DFT results

(110)-oriented Si with an otherwise H-saturated surface, reaction Si2H5* + H* → SiH2* + SiH4(g) (elimination from an adsorbed fragment; the group's SiH3 leaves with the other site's H, and its Si atom bonds to that site) at two bonded surface atoms (Si-Si2H5 and Si-H), 1.25 nm² cell
functional: HSE06-D3(BJ)//r2SCAN+rVV10
remark: not checked against measurements; a lower path may exist
activation barrier: 2.85 eV
reverse barrier (from the adsorbed products): 1.27 eV

β-Si3N4 (0001) surface with NH2 and NH densities of 6.0 and 6.0 nm⁻², respectively, reaction Hf-N-H* + Si2Cl6 → Hf-N-Si(SiCl3)Cl2* + HCl (next cycle's ligand exchange; following N-H* + HfCl4 → N-HfCl3* + HCl and then N-HfCl3* + NH3 → N-HfCl2(NH2)* + HCl and then N-HfCl2(NH2)* + NH3 → N-HfCl(NH2)2* + HCl and then N-HfCl(NH2)2* + NH3 → N-Hf(NH2)3* + HCl; the grafted Hf is bonded to one N and two NH2 of the surface; SiCl3 = trichlorosilyl), 1.50 nm² cell
functional: r2SCAN+rVV10
remark: this method missed its lab check on barriers; a higher saddle may lie on the way; a lower path may exist
activation barrier (from the adsorbed state): 0.53 eV
transition-state energy (relative to the separated reactants): -1.27 eV
reverse barrier (from an intermediate): 0.04 eV
overall barrier (largest rise from any state to a later one, desorption included): 1.22 eV

amorphous Al2O3 with 7.2 OH per nm², reaction WCl5 → WCl4* + Cl*, 1.11 nm² cell
functional: r2SCAN+rVV10
remark: this method missed its lab check on barriers; a higher saddle may lie on the way; an unconfirmed saddle; includes a surface proton's move; one patch of a glass that a learned potential made; other bonds change too; the adsorbed molecule has a nearly broken bond; the slab has a lower form
activation barrier (from the adsorbed state): 0.45 eV

alpha-cristobalite SiO2 (101) surface bearing 4.9 F per square nanometre, ligand transfer F* + AlCl2(CH3) → Cl* + AlFCl(CH3), which hands Cl to a top Si atom (originally bonded to 3 O and 1 F), 1.63 nm² cell
functional: ωB97M-V//r2SCAN+rVV10 with a CCSD(T) cluster correction
remark: r2SCAN+rVV10 missed its lab check on barriers; a higher saddle may lie on the way
activation barrier (from the adsorbed state): 0.98 eV
transition-state energy (relative to the separated reactants): 0.34 eV
reverse barrier (from the adsorbed products): 0.29 eV
overall barrier (largest rise from any state to a later one, desorption included): 0.98 eV